First-principles data

ScSbSeTe2 in #160 / optB88-vdW / mean atomic volume: 29.5 Å³ per atom